Computed values

At the EAM (force field) level, Fe3Co3Ni intermetallic (No. 107) ((110) in-plane biaxial strain of -1.2%) shows an energy relative to the unstrained structure of 1.068 meV atom⁻¹ and an average in-plane stress (tensile positive) of -1.397 GPa.
According to PBEsol, In2Al2NAs3 (No. 38) (under +6.75% shear between [100] and [001]) has an energy relative to the unstrained structure of 11.35 meV atom⁻¹ and a σ_shear of 2.537 GPa.
According to PET-OMat-S (machine-learned potential), the yttrium palladium copper silicide YPd4Cu2Si (No. 166) ((0001) in-plane biaxial strain of +0.75%) has an energy relative to the unstrained structure of 1.066 meV atom⁻¹ and an average in-plane stress (tensile positive) of 1.475 GPa.
According to PET-OMat-S (machine-learned potential), MoCo3Si4 (R3) (-0.5% biaxial strain in the (0001) plane) has an energy relative to the unstrained structure of 0.567 meV atom⁻¹ and an average in-plane stress (tensile positive) of -1.496 GPa.
At the PET-MAD-S 1.6 (machine-learned potential) level, In2TiF6 (P-3m1) (+2.4% uniaxial strain along [1-100]) shows an energy relative to the unstrained structure of 0.553 meV atom⁻¹ and a uniaxial stress (tension positive) of 0.351 GPa.
According to r²SCAN+rVV10, PbMgSe2 (Pmmn) (+1.5% shear strain between [010] and [100]) has an energy relative to the unstrained structure of 0.851 meV atom⁻¹ and a σ_shear of 0.627 GPa.
At the rigid-ion Morse (force field) level, X2-scandium oxyorthosilicate ((001) in-plane biaxial strain of +0.75%) shows an energy relative to the unstrained structure of 1.160 meV atom⁻¹ and an average in-plane stress (tensile positive) of 2.025 GPa.
According to BEEF-vdW, CuAgHgSnTe4 (No. 82) ((001) in-plane biaxial strain of +1.5%) has an energy relative to the unstrained structure of 2.681 meV atom⁻¹ and an average in-plane stress (tensile positive) of 0.860 GPa.
At the PET-OMAD-S (machine-learned potential) level, LiHg2InSe2S2 (No. 81) ((001) biaxial strain, ε∥ = +2%, ε⊥ = 0) shows an energy relative to the unstrained structure of 5.579 meV atom⁻¹ and an average in-plane stress (tensile positive) of 1.688 GPa.
At the EAM (force field) level, Co10NiPtAl4 intermetallic (No. 44) (uniaxially strained by -3% along [100]) shows an energy relative to the unstrained structure of 3.810 meV atom⁻¹ and a uniaxial stress (tension positive) of -3.471 GPa.
At the SevenNet-0 (machine-learned potential) level, corundum-type vanadium(III) oxide (No. 167) (uniaxially strained by +1% along [11-20]) shows an energy relative to the unstrained structure of 0.280 meV atom⁻¹ and a uniaxial stress (tension positive) of 0.857 GPa.
According to r²SCAN, the zirconium nickel sulfide Zr2NiS4 (No. 8) (-4.5% [010] uniaxial strain, lateral dimensions fixed) has an energy relative to the unstrained structure of 24.05 meV atom⁻¹ and a uniaxial stress (tension positive) of -9.029 GPa.
According to PET-OMat-S (machine-learned potential), Hg4Zn3Se2Te5 (No. 160) (under +3% shear between [1-100] and [0001]) has an energy relative to the unstrained structure of 1.309 meV atom⁻¹ and a σ_shear of 0.440 GPa.
At the rVV10 level, C3H3N7O3 (No. 2) ((100) biaxial strain, ε∥ = +1.6%, ε⊥ = 0) shows an energy relative to the unstrained structure of 0.565 meV atom⁻¹ and an average in-plane stress (tensile positive) of 0.497 GPa.
According to MACE-MPA-0 (machine-learned potential), TaIrCo4 intermetallic (No. 216) ((001) in-plane biaxial strain of +1.5%) has an energy relative to the unstrained structure of 6.773 meV atom⁻¹ and an average in-plane stress (tensile positive) of 5.681 GPa.
According to PET-OMat-S (machine-learned potential), WIrCo2 intermetallic (No. 63) ((010) in-plane biaxial strain of +0.8%) has an energy relative to the unstrained structure of 2.788 meV atom⁻¹ and an average in-plane stress (tensile positive) of 4.319 GPa.